formula; case; theory; remark; result
amorphous SiO2 with 2.1 OSiMe3 and 2.1 OH per nm²; "Br atom (bonded to Hf; Br-Hf 2.50 Å; one of 2 alike) of intact adsorbed HfBr4, coverage 0.69 per nm²"; r2SCAN ΔSCF on r2SCAN+rVV10 geometries; "its lab check passed, but had no case like this; one small patch, and a learned potential made the glass; the surface is metastable, as it has a lower form"; Br 3d5/2 BE (vs. E_vac of the adsorbate-free surface, one-point calibration to experiment) 73.75 eV
Ru(0001) with a quarter monolayer of atomic oxygen adsorbed at hcp hollows in a (2×2) arrangement; Br atom (bonded to Ti) of intact adsorbed TiBr4, θ = 0.99 nm⁻²; r2SCAN ΔSCF on r2SCAN+rVV10 geometries; "its lab check passed, but had no case like this; partly dissociated, with a bond stretched by over 18%; at best metastable, as a reacted form is lower; a bond of the surface opens"; BE(Br 3d5/2) relative to the Fermi edge with single-line experimental calibration 68.28 eV